Calculated properties

| Compound | Symmetry | System | Theory | Remark | Result |
|---|---|---|---|---|---|
| ordered Sn₀.₅Ge₀.₅Te | Fdd2, no. 43 | (100) surface plane, 6.5 Å thin film | GGA-PBEsol | - | surface energy 0.5 J/m2 |
| Ni₃FeB₂ | C2, no. 5 | Zn_Ni defect (next to 4 B, 4 Fe and 7 Ni), x_Zn = 16.7% | PBEsol+DMFT | - | largest lasting moment of a d shell in the paramagnet 1.145 μB; largest instantaneous moment of a d shell 1.995 μB |
| HgMnC₄N₄S₄ | I4̄, no. 82 | As_S defect, 1/8 substitution | r2SCAN meta-GGA | - | calculated widest gap near the Fermi level 1.164 eV; calculated gap between filled and empty levels 0.992 eV |
| PdRa₂O₃ | Immm, no. 71 | (001) surface plane, 6.7 Å thin film | r²SCAN+SOC | doubtful: it includes the strain energy of another functional's geometry | surface energy 0.4 J/m2 |